Calculated properties

When WPF (P-6m2, no. 187) is calculated with vdW-DF, the formation energy is -0.5 eV per atom.